At the EAM (force field) level, the (010) surface of NiAgAl2 in C2/m (5.7 Å film) shows a surface energy γ of 1.27 J m-2.

At the DFT-PBE level, the (010) facet of BeZn2S2Te in Imm2, #44 (5.9 Å film) shows a surface energy γ of 0.42 J m-2.

According to DFT-PBE, the (10-10) facet of Hf2TiCN2 in P-3m1, #164 (5.5 Å film) has a surface energy γ of 2.73 J m-2.

At the DFT (LDA) level, the (11-20) facet of CoSi2 in P-3m1, #164 (5.6 Å film) (remark: doubtful: it includes the strain energy of another functional's geometry) shows a surface energy γ of 1.70 J m-2.